DFT results

According to PBE+U, a (010)-oriented surface of zirconium titanate (ZrTiO4) [P21/m] (5.8 Å thick) has a CBM depth below vacuum of 3.12 eV. According to DFT (PBEsol), B2PN [P-4m2] has a calculated energy gap of 0.36 eV. According to DFT (PBE), the (10-10) surface of 1T-LiTiS2 [P-3m1] (11.7 Å film) has an electronic DOS in a window of about ±0.2 eV centered on the Fermi energy of 0.366 states/eV per atom. According to DFT (PBEsol), W2Mo2SeSTe6 [Pm] (remark: doubtful: it includes the strain energy of another functional's geometry) has a ΔEf of -0.33 eV atom⁻¹. According to PBE+D3(BJ), a free-standing 2D crystal of Hg2PBr [R3m] (2L) has a cleavage energy of 0.34 J/m². According to DFT-LDA, the neutral H interstitial (H_{i}) in boron nitride (BN) [P-6m2] (36-atom supercell, B-rich conditions) (remark: doubtful: it includes the strain energy of another functional's geometry) has a defect formation energy of 2.86 eV. At the PET-OMat-S (machine-learned potential) level, a neutral S-on-Se antisite (next to 3 Cd and 1 Zn) in CdZn5S3Se3 [P3m1] (36-atom cell, from the pure elements) shows a defect formation energy of -0.28 eV. According to DFT (PBEsol), Li9PN2 [R-3m] has a density of 1.247 g/cc, a nearest-neighbor distance averaged over all atoms of 1.995 angstrom, a lattice parameter a of 6.728 angstrom, a lattice constant c of 12.38 angstrom, an average nearest-neighbor distance around N (CN = 8) of 2.125 angstrom and an average nearest-neighbor distance around P (CN = 8) of 2.349 angstrom. At the DFT (PBE) level, a (010)-oriented surface of Sn2Ge3Se2Te3 [Cm] (4.2 Å thick) shows an ionization potential of 4.35 eV. At the MACE-MPA-0 (machine-learned potential) level, Mn substituting for Li in Heusler LiAg2In [Fm-3m] (1 in 8) shows a substitution energy of 1.32 eV. According to DFT (PBEsol), the (101) surface of CdIn2Se4 [I-42m] (10.4 Å film) has a surface energy γ of 0.49 J/m². At the DFT (PBE) level, the (110) surface of CaB6 [Pm-3m] (8.8 Å film) shows a work function φ of 5.09 eV. As measured, CaB6 (Pm-3m) has a work function of 2.86 eV (thermionic emitter). At the DFT (PBE) level, a (010)-oriented surface of marcasite iron ditelluride (12.5 Å thick) (remark: doubtful) shows a nearest-neighbor distance averaged over all atoms of 2.511 angstrom, a slab thickness between the outermost nuclei of 11.33 angstrom and a shortest nearest-neighbor distance of 2.427 angstrom. At the HSE06@PBE level, the (001) surface of monoclinic ZrO2 [P21/c] (10.4 Å film) shows a CBM depth below vacuum of 2.76 eV. When ZrO2 (phase not stated) is measured, the electron affinity is 2.5 eV. At the rSCAN level, a Mg atom occupying an In lattice site (Mg_{In}) in antiperovskite Ti3InC (25% Mg substitution) shows an electronic DOS in a window of about ±0.4 eV centered on the Fermi energy of 0.623 states/eV per atom. According to PET-MAD-S 1.6+D3(BJ) (machine-learned potential), the neutral Mg vacancy (V_{Mg}) (site 2 of 2) in Mg3Zn2S5 [I4/mmm] (50-atom supercell, referenced to the pure elements) has a defect formation energy of 5.08 eV. According to DFT (PBEsol), a Cl atom occupying a S lattice site (Cl_{S}) in a sheet of TiSSe (1 in every 12 substituted) (remark: doubtful) has a work function φ of 5.32 eV. According to DFT (PBE), cubic cobalt monogermanide has a lattice parameter a of 4.636 angstrom, a density of 8.772 g/cc, a nearest-neighbor distance averaged over all atoms of 2.381 angstrom and a shortest nearest-neighbor distance of 2.381 angstrom. When it is measured, a = 4.631 Å (B20 (FeSi type), X-ray powder diffraction). When CoGe (Ni3Sn4 type, C2/m) is measured, the density is 8.24 g/cm³ (pycnometric). According to PBE+rVV10L, a (11-20)-oriented surface of AgGaSbCl [R3m] (6.5 Å thick) has a CBM depth below vacuum of 4.18 eV. According to HSE06@PBE, a (001)-oriented surface of B1 potassium fluoride (13.6 Å thick) has an ionization potential of 7.79 eV. Experimentally, KF (Fm-3m) has an ionisation energy of 10.44 eV (photoelectric threshold). At the r2SCAN meta-GGA level, the neutral Na vacancy (V_{Na}) in sodium bifluoride (NaHF2) [I4/mcm] (calculated in a cell of 32 atoms) shows a mean outward relaxation of the nearest neighbours around the defect of 0.110 angstrom and a maximum change in position of a host atom of 0.265 angstrom. According to PBE+D3(BJ), a free-standing 2D crystal of Ti4N4Cl3Br [Fmm2] (2L) has a cleavage energy of 0.28 J/m². According to DFT (PBEsol), the neutral Ga vacancy (V_{Ga}) (next to 1 N) in Ga2Al2N3Sb [Pm] (32-atom supercell, referenced to the pure elements) has a defect formation energy of 0.96 eV. According to PW91, a neutral Sb vacancy (8-fold site) in CaSb2 [P21/m] (24-atom cell) has an electronic DOS in a window of about ±0.4 eV centered on the Fermi energy of 0.287 states/eV per atom. At the DFT (PBE) level, the (101) surface of Bi2O2Se [I4/mmm] (7.5 Å film) shows a nearest-neighbor distance averaged over all atoms of 2.328 angstrom, a slab thickness between the outermost nuclei of 5.870 angstrom and a shortest nearest-neighbor distance of 2.172 angstrom. At the PET-OMAD-S (machine-learned potential) level, a Bi atom occupying a Ge lattice site (Bi_{Ge}) in GeSi4C [P3m1] (1 in every 4 substituted) shows a substitution energy of 2.28 eV. At the PBE+D3(BJ) level, a P atom occupying a Se lattice site (P_{Se}) in Sn3S5Se [P3m1] (1 in every 4 substituted) (remark: doubtful) shows a substitution energy of 1.78 eV. At the DFT-LDA level, the (111) surface of L12 AlFe3 [Pm-3m] (4.2 Å film) shows a magnetic moment per atom of 1.83 μ_B/atom. At the PET-OMat-S (machine-learned potential) level, a (0001)-oriented surface of W3Mo [R-3m] (4.6 Å thick) shows a surface energy γ of 3.39 J/m². At the DFT (PBEsol) level, a (001)-oriented surface of Ti4NbN5 [Immm] (7.5 Å thick) shows a work function φ of 3.10 eV. At the r2SCAN meta-GGA level, a C atom occupying a P lattice site (C_{P}) (next to 4 Ga) in Ga3AlP4 [P-4m2] (1 in every 16 substituted) shows a substitution energy of 3.03 eV. At the DFT (PBE) level, Ca2Zr2SO5 [Pmn21] shows a density of 4.213 g/cc, a nearest-neighbor distance averaged over all atoms of 2.191 angstrom, a lattice parameter a of 9.002 angstrom, a cell parameter along the b axis of 5.727 angstrom, a lattice constant c of 5.728 angstrom and an average nearest-neighbor distance around O (CN = 3) of 2.202 angstrom.